First-principles data

Ag2 Ca1 Ge2 in #139 / DFT-PBEsol (remark: without LO-TO splitting) / top zone-centre optical mode: 261 cm^-1
C1 Ge4 Sn3 in #156, -1% strain applied along the [0001] axis / PET-OMAD-S (machine-learned potential) (remark: without LO-TO splitting) / top zone-centre optical mode: 582 cm^-1
Au1 Ni2 Zn3 in #123, in the unit cell of Ni2AuCu3 / MACE-MPA-0 (machine-learned potential) (remark: without LO-TO splitting) / top zone-centre optical mode: 232 cm^-1
HfPd5 in Cmmm, on the lattice of VPd5 / DFT-PBEsol (remark: without LO-TO splitting) / top zone-centre optical mode: 243 cm^-1